Simulation summary

DFT-PBEsol run on ThGeSe [I4/mmm, #139], uniaxial strain ε = +2.4% along [100] (remark: doubtful) finished: density of states within about 0.2 eV of the Fermi level = 0.199 states/eV per atom